Calculated properties

ordered CdS₀.₈Se₀.₂(100) in Imm2, #44, thickness t = 4.2 Å by GGA-PBE (remark: doubtful: it includes the strain energy of another functional's geometry) => surface energy 0.35 J m-2
Ga₂AlNP₂(100) in Imm2, #44, thickness t = 5.4 Å by PET-OMat-S (machine-learned potential) => surface energy 0.92 J m-2
WC-type NbN(112̄0), thickness t = 10.4 Å by GGA-PBE => surface energy 2.84 J m-2
wurtzite AlAs(101̄0), thickness t = 3.5 Å by rSCAN (remark: doubtful: it includes the strain energy of another functional's geometry) => surface energy 0.60 J m-2
YTlBr4 in Cmmm, (010) surface, 15.7 Å film by GGA-PBE (remark: doubtful: it includes the strain energy of another functional's geometry) => surface energy 0.03 J m-2
CdZnSe2 in P3m1, (11-20) surface, 8.3 Å film by vdW-DF2 => surface energy 0.31 J m-2
ordered Al₀.₅Ga₀.₅P(112̄0) in P3m1, #156, thickness t = 7.8 Å by PET-OMAD-S (machine-learned potential) => surface energy 0.86 J m-2
α-quartz SiO2 in P3121, (0001) surface, 7.4 Å film by GGA-PBE => surface energy 2.22 J m-2 [experiment: SiO2 (quartz, P3121): mean surface energy = 0.78 J/m² (powder)]
LiInO₂(112̄0) in R3̄m, #166, thickness t = 7.9 Å by MACE-MPA-0 (machine-learned potential) => surface energy 1.35 J m-2
B3 AlP(110), thickness t = 5.8 Å by PW91 (remark: doubtful: it includes the strain energy of another functional's geometry) => surface energy 1.00 J m-2
LuF₃(101̄0) in P3̄m1, #164, thickness t = 10.1 Å by PET-OMat-S (machine-learned potential) => surface energy 0.39 J m-2
In in Im-3m, (111) surface, 6.6 Å film by LDA (remark: doubtful: it includes the strain energy of another functional's geometry) => surface energy 0.51 J m-2 [experiment: In (I4/mmm): mean surface energy = 0.63 J/m² (generally measured just below melting point)]
Ag₂Cu₃Al₅(010) in C2/m, #12, thickness t = 4.1 Å by PET-OMat-S (machine-learned potential) => surface energy 0.97 J m-2
TiGeSi(010) in Fdd2, #43, thickness t = 6.5 Å by vdW-DF-cx (remark: doubtful: it includes the strain energy of another functional's geometry) => surface energy 2.10 J m-2
Al₂CS(112̄0) in P3m1, #156, thickness t = 8.6 Å by GGA-PBEsol => surface energy 1.22 J m-2
Zr₃CN₂(101̄0) in P3̄m1, #164, thickness t = 11.3 Å by PET-OMAD-S (machine-learned potential) => surface energy 3.03 J m-2
ordered Ga₀.₂Al₀.₈As₀.₆Sb₀.₄(112̄0) in R3m, #160, thickness t = 6.2 Å by r²SCAN => surface energy 0.72 J m-2
anhydrite II (CaSO₄), (100)-oriented surface, thickness t = 3.5 Å by PET-OMAD-S (machine-learned potential) => surface energy 0.37 J m-2
SnPtS₄(110) in Imma, #74, thickness t = 5.1 Å by GGA-PBE (remark: doubtful: it includes the strain energy of another functional's geometry) => surface energy 0.54 J m-2
FeCoNi(100) in I4mm, #107, thickness t = 3.7 Å by GGA-PBEsol => surface energy 2.74 J m-2
CoAg2Sn2 in P-6m2, (11-20) surface, 4.4 Å film by PET-OMat-S (machine-learned potential) => surface energy 0.77 J m-2
HfMoN2 in P-6m2, (11-20) surface, 6.0 Å film by GGA-PBEsol => surface energy 1.89 J m-2
FeTa2O6 in P42/mnm, (100) surface, 9.6 Å film by PET-OMat-S (machine-learned potential) => surface energy 0.94 J m-2
delafossite PdCoO₂(112̄0), thickness t = 8.4 Å by PET-OMAD-S (machine-learned potential) => surface energy 1.72 J m-2
ordered CoGa₀.₅Al₀.₅(110) in P4/mmm, #123, thickness t = 10.1 Å by GGA-PBE => surface energy 1.75 J m-2
LuNi₂B₂C(100) in I4/mmm, #139, thickness t = 3.5 Å by MACE-MPA-0 (machine-learned potential) => surface energy 2.02 J m-2
Zr2TaC3 in P-3m1, (10-10) surface, 8.4 Å film by LDA (remark: doubtful: it includes the strain energy of another functional's geometry) => surface energy 3.71 J m-2
CsCl-type CoGa(110), thickness t = 12.2 Å by PET-OMat-S (machine-learned potential) => surface energy 1.33 J m-2
In2Ga2AlP5 in Cm, (010) surface, 6.0 Å film by PET-OMat-S (machine-learned potential) => surface energy 0.72 J m-2
L12 Fe₃Pt(111) in Pm3̄m, #221, thickness t = 6.4 Å by GGA-PBE (remark: doubtful: it includes the strain energy of another functional's geometry) => surface energy 1.84 J m-2
SrCuSb(112̄0) in P6₃/mmc, #194, thickness t = 4.5 Å by MACE-MPA-0 (machine-learned potential) => surface energy 0.71 J m-2
zinc-blende AlN(110), thickness t = 7.7 Å by GGA-PBE (remark: doubtful: it includes the strain energy of another functional's geometry) => surface energy 2.26 J m-2